bare Ru(0001), surface Ru atom (bonded to 9 Ru, and to N and Hf of the adsorbate; 0.2 Å above the adsorbate-free surface's top heavy atom) beside intact adsorbed Hf(NMe2)4, coverage 0.99 per nm²; RPBE ΔSCF on r2SCAN+rVV10 geometries (remark: its lab check passed, but had no case like this); EB(Ru 3d5/2) (EF = 0, calibrated to one experimental line) 279.77 eV; ΔBE(Ru 3d5/2) vs. the substrate peak -0.23 eV